First-principles data

crystal	space group	case	method	result
Ag2 Mn1	C2/m, no. 12	under biaxial strain of +1% in the (010) plane	GGA-PBEsol	density of electronic states g(E) within roughly 0.2 eV on either side of the Fermi level 0.575 states/eV per atom; highest spin moment of any atom 3.780 μB; E$_{strain}$ 0.752 meV atom⁻¹; average in-plane normal stress (+ tensile, − compressive) 0.695 GPa
Ca2 Rh3 Ti1	R-3m, no. 166	-	LDA	density of electronic states g(E) within roughly 0.2 eV on either side of the Fermi level 0.810 states/eV per atom
Nb4Mo2C3	P3m1	-	v2-sregTM	density of electronic states g(E) within roughly 0.2 eV on either side of the Fermi level 0.422 states/eV per atom
Pd6 Ta1 Zn1	P4/mmm, no. 123	-	LDA	density of electronic states g(E) within roughly 0.2 eV on either side of the Fermi level 0.432 states/eV per atom